HSE run on Sc2Te3 in R-3c, no. 167 (remark: doubtful: it includes the strain energy of another functional's geometry) finished: formation enthalpy = -1.43 eV atom⁻¹
r2SCAN+rVV10 run on ZnTl2SnP4 in I-42m, no. 121 finished: formation enthalpy = -0.04 eV atom⁻¹
r²SCAN run on ordered Al0.5In0.5Pt in Cmcm, no. 63 finished: resistivity ρ at 300 K = 9.8 μΩ cm
r²SCAN run on K3RbCdAs2 in R3m, no. 160 finished: electron effective mass m* = 0.25 m0
GGA-PBEsol run on NiCuAl2 in R3m, no. 160 finished: min. optical phonon freq. at Γ (imag. as negative) = 108.6 cm⁻¹, phonon-limited in-plane resistivity ρ_ab at room temperature = 11.41 μΩ cm, phonon-induced electrical resistivity in the c direction at room temperature = 5.945 μΩ cm, λ_ep = 0.261, 300 K electron mean free path = 14.56 nm
HSE run on TaNi2Si2 in I4/mmm, no. 139, at the lattice parameters of HfNi2Si2 finished: density of electronic states g(E) within roughly 0.2 eV on either side of the Fermi level = 0.294 states/eV per atom
rigid-ion Morse (force field) run on Sr2Sc2O5 in C2/m, no. 12, at p = 10 GPa finished: atomic volume = 13.1 Å3/atom
HSE run on VWMo2Si8 in Pmmm, no. 47 finished: formation enthalpy = -0.48 eV atom⁻¹
r²SCAN run on WNbMo6 in Amm2, no. 38 finished: λ_ep = 0.312, 300 K electron mean free path = 16.28 nm
r2SCAN+SOC run on NiRhF6 in R-3, no. 148 finished: highest spin moment of any atom = 1.785 μB, maximum absolute m_orb over all atomic sites = 0.079 μB
GGA-PBEsol run on In5Al2P4As3 in R3m, no. 160, ε_biax = +0.8% in the (0001) plane (remark: without LO-TO splitting) finished: ω_max(Γ) = 426 cm⁻¹
rev-vdW-DF2 run on CsK2Br3 in Immm, no. 71 finished: atomic volume = 40.3 Å3/atom
HSE run on Ba3RhO6 in C2/m, no. 12 (remark: not the ground state) finished: calculated band gap = 0.96 eV
r²SCAN run on NaYO2 in P6_3/mmc, no. 194 (remark: without LO-TO splitting) finished: ω_max(Γ) = 534 cm⁻¹
rMS-RPBEl run on Ir2PtNi in I-4m2, no. 119, ε_biax = +0.75% in the (001) plane finished: atomic volume = 13.5 Å3/atom
PET-OMat-S (machine-learned potential) run on BaCdSn in Imm2 finished: formation enthalpy = -0.53 eV atom⁻¹